Simulation summary

TaRhP(010) surface (Pnma, No. 62), d_slab = 3.7 Å; r2SCAN meta-GGA; WF: 4.71 eV